DFT results

HSE06 on r2SCAN geometries run on amorphous phase of In-Ga-Zn-O with 2:1:1 cation stoichiometry, O atom (bonded to 3 In and 1 Zn at 1.97 to 2.26 Å), defect-free, quenched sample 2 (remark: such values missed their lab check; a learned potential made the glass) finished: quadrupole coupling C_Q of ¹⁷O = -1.31 MHz